Simulation summary

* Rb2TiBr4Cl2 [I4/mmm]: DFT-HSE06 Rb2TiBr6–Rb2TiCl6 mixing energy (Fm-3m endmembers as reference) 1.337 meV atom⁻¹